{"formula": "monoclinic C₁₄H₂₄Sn₂", "sg": "C2/m, monoclinic", "xc": "HSE06+BSE", "EB of the lowest-lying direct exciton [eV]": 2.402, "E_opt (first bright exciton) [eV]": 4.884, "n at 589 nm including e–h interaction": 1.749}
{"formula": "moganite (silicon(IV) oxide)", "case": "under uniaxial strain of +3% in the [100] direction", "xc": "HSE06+BSE", "EB of the lowest-lying direct exciton [eV]": 1.160, "n at 589 nm including e–h interaction": 1.591, "expt.": "unstrained SiO2 (amorphous): refractive index 1.46 (glass); unstrained SiO2 (α-quartz, P3121): exciton binding energy 0.6 eV (single crystal, approximate, absorption edge minus first exciton peak)"}
{"formula": "tetragonal Rb₂NbO₃F", "sg": "I4mm, tetragonal", "xc": "HSE06+BSE", "EB of the lowest-lying direct exciton [eV]": 0.797, "E_opt (first bright exciton) [eV]": 3.104, "n at 589 nm including e–h interaction": 2.047}
{"formula": "rhombohedral MoH₃F₃", "sg": "R3m, rhombohedral", "xc": "G0W0+BSE", "EB of the lowest-lying direct exciton [eV]": 2.309, "E_opt (first bright exciton) [eV]": 3.192, "n at 589 nm including e–h interaction": 2.067}